## BSb, isolated sheet, biaxial in-plane strain ε = +1%
r2SCAN results
E_vac − E_CBM: 4.2 eV

## MoTe4W, isolated sheet, biaxial in-plane strain ε = +2%
PBE results
E_vac − E_CBM: 3.9 eV

## MoS5SeW2, isolated sheet
PBE results
remark: doubtful
E_vac − E_CBM: 4.1 eV

## Bi2Se3, isolated sheet
PBEsol results
E_vac − E_CBM: 5.0 eV

## GeSb2Te4, isolated sheet
PBEsol results
remark: doubtful
E_vac − E_CBM: 4.7 eV

## ZrSSe, sheet, +1.5% biaxial strain in its plane
optB88-vdW results
E_vac − E_CBM: 5.3 eV

## GaS, isolated sheet
PBEsol results
E_vac − E_CBM: 4.2 eV

## HfS2, isolated sheet
PBEsol results
E_vac − E_CBM: 5.2 eV

## Bi2MnS4, isolated sheet, biaxial in-plane strain ε = +1%
WC results
E_vac − E_CBM: 4.8 eV

## SnSe, sheet
HSE06 results
remark: doubtful: the k-points may have missed a band edge, or a crossing of bands
E_vac − E_CBM: 3.2 eV

## Bi, sheet
rev-vdW-DF2 results
E_vac − E_CBM: 3.8 eV

## InSbSe3, sheet
PBE results
remark: doubtful
E_vac − E_CBM: 5.1 eV

## BrLi, isolated sheet
PBEsol results
E_vac − E_CBM: 2.0 eV

## HfS2Se2Ti, isolated sheet, biaxial in-plane strain ε = -0.8%
optB86b-vdW results
E_vac − E_CBM: 5.6 eV

## PbSe, isolated sheet
HSE06@PBE results
E_vac − E_CBM: 3.1 eV

## HfS2Se2Sn, isolated sheet
HSE06 results
E_vac − E_CBM: 6.2 eV